Simulation summary

| compound | space group | functional | remark | result |
|---|---|---|---|---|
| body-centered tetragonal In(101) on rhombohedral CuFeO2(01-12) | - | r2SCAN+rVV10 | this method failed a lab check: work of separation | work of separation 0.884 J/m² |
| trigonal Pr2O3(0001) grown on hexagonal MoSe2(0001) | - | r2SCAN+rVV10 with HSE06 band edges | 4f levels left out | valence offset (film less substrate) -1.44 eV; conduction offset (film less substrate) 2.36 eV |
| face-centered cubic Ag(111) on rhombohedral PdCoO2(0001) | - | r2SCAN+rVV10 | - | work of separation 3.56 J/m²; shortest distance across 2.79 Å; contact potential 0.0697 eV |
| SrHfO3/La0.5Y0.5Sc0.25In0.75O3 interface, strained to SrHfO3 (001) | - | a dielectric-dependent hybrid+SOC | - | hole barrier from the first layer into the second -0.594 eV; calculated first layer's gap 6.44 eV; calculated second layer's gap 5.34 eV |
| hexagonal LaSeF(0001) on cubic InP(111)A, coincidence cell 3 | - | r2SCAN+rVV10 | - | work of separation 1.11 J/m²; shortest distance across 2.54 Å; interface dipole 1.20 eV |
| Ga0.125In0.875As/In0.5Al0.5As0.6875Sb0.3125 interface, strained to GaSb (001) | - | HSE06+SOC | - | electron barrier from the first layer into the second 0.732 eV; hole barrier from the first layer into the second -0.0597 eV; calculated first layer's gap 0.218 eV; calculated second layer's gap 0.891 eV |
| L21 Co2FeGa(100) contact on hexagonal BeO(10-10) | - | r2SCAN+rVV10 with HSE06 band edges | this method failed a lab check: a barrier's change between two metals on one substrate | electron barrier 4.84 eV; hole barrier 4.76 eV |
| hexagonal Re(10-11) contact on cubic Sc2O3(110) | - | r2SCAN+rVV10 with HSE06 band edges | this method failed a lab check: a barrier's change between two metals on one substrate | electron barrier 1.67 eV; hole barrier 4.02 eV |
| face-centered cubic Ag(111) on hexagonal Ta4AlC3(0001) | - | r2SCAN+rVV10 | - | work of separation 3.17 J/m²; shortest distance across 2.74 Å; contact potential -0.234 eV |
| Fm-3m ZrO2(111) on R-3m KTbS2(0001) | - | r2SCAN+rVV10 with HSE06 band edges | 4f levels left out | valence offset (film less substrate) -4.41 eV; conduction offset (film less substrate) -2.56 eV |
| cubic ZrN(100) on cubic TiN(100), coincidence cell 2 | - | r2SCAN+rVV10 | - | work of separation 1.25 J/m²; shortest distance across 2.41 Å; contact potential -0.728 eV |
| AsBePSn | Cc | r²SCAN | - | density 4.61 g/cm³; energy above competing phases 5 meV/atom; cohesive energy 3.60 eV/atom |
| R-3m RbTmS2(0001) on I41/amd TiO2(101) | - | r2SCAN+rVV10 | - | work of separation 0.427 J/m²; shortest distance across 2.82 Å; interface dipole -3.70 eV |
| Cd on amorphous Al2O3 | - | r²SCAN | a learned potential made the glass; this method failed a lab check: effective work function on HfO₂ | effective work function 3.79 eV |
| cubic YZn(110) contact on cubic CaO(100) | - | r2SCAN+rVV10 with HSE06 band edges | this method failed a lab check: a barrier's change between two metals on one substrate | electron barrier 0.971 eV; hole barrier 4.34 eV |
| trigonal Ag2F(01-11) on β-FeSi2(110) | - | r2SCAN+rVV10 | - | shortest distance across 1.64 Å; interface dipole -0.401 eV |
| Yb/BeTe(110) | - | r2SCAN with HSE06 band edges | this method failed a lab check: a barrier's change between two contacts on one III–V crystal; this method failed a lab check: a barrier's change between two nitrides or other such compounds on Si or Ge | electron barrier 0.917 eV; hole barrier 1.49 eV |
| Pm-3m FeNi3(100) on P42/nmc ZrO2(100), fit 3 | - | r2SCAN+rVV10 | this method failed a lab check: work of separation | work of separation 1.84 J/m² |
| copper niobium telluride CuNbTe2 | P63mc | r²SCAN | - | formation energy -0.3 eV per atom |
| rock-salt MgO(100) grown on orthorhombic Cs2Se3(010) | - | r2SCAN+rVV10 with HSE06 band edges | - | valence offset (film less substrate) -1.46 eV; conduction offset (film less substrate) 3.60 eV |
| Pm-3n V3Sb(110) on Pm-3m SmRh(110) | - | r2SCAN+rVV10 | - | work of separation 3.75 J/m²; shortest distance across 2.44 Å; contact potential 0.460 eV |
| Cc Cu2SiSe3(010) on Pm-3m SrTiO3(110) | - | r2SCAN+rVV10 | - | work of separation 1.33 J/m²; shortest distance across 1.66 Å; interface dipole 1.13 eV |
| hexagonal WS2(0001) on tetragonal ThOS(001) | - | r2SCAN+rVV10 | - | work of separation 0.302 J/m²; shortest distance across 3.39 Å; interface dipole -0.0162 eV |
| CuAu(101)/V-terminated V2AlC(0001) stack | - | r2SCAN+rVV10 | - | work of separation 4.08 J/m²; work of adhesion (at most twice the metal's surface energy) 2.81 J/m²; contact angle 0 degrees; spacing 2.14 Å |
| fcc Cu(111) contact on cubic BaZrO3(100) | - | r2SCAN+rVV10 with HSE06 band edges | this method failed a lab check: a barrier's change between two metals on one substrate | electron barrier 1.46 eV; hole barrier 3.21 eV |
| 1T-PtTe2(0001) contact on hexagonal AcBr3(10-10) | - | r2SCAN+rVV10 with HSE06 band edges | this method failed a lab check: a barrier's change between two metals on one substrate | electron barrier 1.67 eV; hole barrier 3.26 eV |
| zinc-blende BiGa(210) surface | - | r2SCAN+rVV10 | - | surface energy 0.6 J/m² |
| orthorhombic SrH2(011) grown on cubic CdSe(110) | - | r2SCAN+rVV10 with HSE06 band edges | - | valence offset (film less substrate) -1.05 eV; conduction offset (film less substrate) 1.77 eV |
| Zn0.375Cd0.625Se/Zn0.375Cd0.1875Mg0.4375S0.6875Se0.3125 on InP(001) | - | HSE06+SOC | - | electron barrier from the first layer into the second 0.656 eV; hole barrier from the first layer into the second 0.559 eV; calculated first layer's gap 1.62 eV; calculated second layer's gap 2.83 eV |
| trigonal CaMg2As2(0001) on rhombohedral Bi2Te2Se(0001) | - | r2SCAN+rVV10 | - | work of separation 0.458 J/m²; shortest distance across 2.97 Å; interface dipole -0.376 eV |
| barium yttrium fluoride BaY2F8 | C2/m | an optimally tuned hybrid (PBE-based, with a spin-orbit correction) | - | calculated excess of the least direct gap over the band gap, by the optimally tuned hybrid 0.06 eV |
| lanthanum indium carbide La6In2C | Fm-3m | r²SCAN | - | volume 31 Å³ per atom |